[HSE06 with spin-orbit coupling where it matters, at 300 K] PrSbO₄ (P2₁/c, monoclinic) (remark: without spin-orbit coupling): density-of-states mass of the electrons in HSE06 = 0.54 mₑ
[HSE06 with spin-orbit coupling where it matters, at 300 K] Ba3Hf2O7 (I4/mmm): density-of-states mass of the electrons in HSE06 = 1.06 mₑ
[HSE06 with spin-orbit coupling where it matters, at 300 K] Mg₁₄HgFeSi₈O₃₂ (P1̄, triclinic), carriers: electrons (remark: without spin-orbit coupling): density-of-states mass of the electrons in HSE06 = 0.59 mₑ
[HSE06 with spin-orbit coupling where it matters, at 300 K] BaSrTi₂O₆ (I4mm, tetragonal), carriers: electrons: density-of-states mass of the electrons in HSE06 = 1.09 mₑ